First-principles data

| Crystal | Theory | Remark | log10 of the forward rate coefficient in s⁻¹ at 200 °C | log10 of the forward rate coefficient in s⁻¹ at 300 °C | log10 of the forward rate coefficient in s⁻¹ at 400 °C | 300 °C reverse rate constant per site at unit coverages, log10(k/s⁻¹) | Base-10 logarithm of the reactive sticking coefficient at 300 °C |
|---|---|---|---|---|---|---|---|
| HCOOH* dissociation to CHOH* + O* at the (10-15) surface of ruthenium | harmonic transition-state theory on optB88-vdW//rev-vdW-DF2 | the same calculation in rev-vdW-DF2 missed its lab check on barriers | 5.1 | 6.4 | 7.3 | 0.5 | -0.2 |